Calculated properties

Calculations on the band of the C-C stretch of CH bonded to two C (mixed with the bend of CH bonded to two C; skeletal bend at Si bonded to C and three O; the 3rd highest in wavenumber of 4 such; one mode per cell) at the reacting site after the step O-H* + SiPh(OMe)3 → O-SiPh(OMe)2* + MeOH on amorphous SiO₂ slab bearing 4.1 OH per square nanometer of surface (lateral cell size 1.5 nm²) with GGA-PBEsol (remark: not checked against measurements; one small patch, and a learned potential made the glass; the product may have lower forms; rough, from few k-points) yield a per-cell infrared absorption intensity summed over x and y in the surface plane of 2.4 km/mol.

With r²SCAN, we obtain for an In atom (neighbours O at 2.07, 2.07, 2.08 and 2.10 Å; nearest metal Zn at 3.09 Å; 2.3 Å from the defect) at an O vacancy holding one H (charge 0; as H on metal; the missing O was bonded to 3 In and 1 Ga; nearest metals In at 1.9 Å, Zn at 2.1 Å, In at 2.3 Å, Ga at 3.0 Å and Ga at 3.5 Å) in reduced-density amorphous InGaZnO₄ (ρ = 5.53 g cm⁻³) (remark: a learned potential made the glass; this form is never the stable one in HSE06) a local s spin magnetization inside the PAW sphere of 0.016 electrons, an atomic p spin population (PAW sphere) of 0.004 electrons and a d contribution to the atomic spin moment inside the PAW sphere of 0.002 electrons.

With optB88-vdW//r²SCAN+rVV10, we obtain for tetrakis(ethylmethylamido)hafnium adsorbed on a full inhibitor layer of (dimethylamino)trimethylsilane (bound by SiMe3(NMe2) + H* → SiC3H9* + C2H7N; 2.5 per nm²), less one molecule per cell, on amorphous HfO2 with 6.7 OH per nm² (1.19 nm² cell) (remark: not checked against measurements; crowded by its periodic images; one patch of a glass that a learned potential made) a molecular ΔE_ads (negative for binding) of -1.57 eV.

Calculations on the band of the C-H stretch of CH bonded to two C and Ru (the higher in wavenumber of 2 such; 3 modes per cell) at the reacting site after the step aniline → NHPh* + H* (aniline dissociates at a bond to H) on bare Ru(0001) surface (lateral cell size 1.0 nm²) with r²SCAN+rVV10 (remark: not checked against measurements; the product may have lower forms) yield an IR intensity per cell with the field normal to the surface of 1.0 km/mol.

Calculations on As substituting for Si at the Σ5 (210)[001] symmetric tilt grain boundary in diamond-cubic Si (q = +1, boundary area per solute 0.99 nm²) with GGA-PBEsol (remark: not checked against measurements; no finite-size charge correction) yield a segregation energy at the most stable site, relative to a substitutional site in bulk Si (negative = favorable segregation) of -0.12 eV.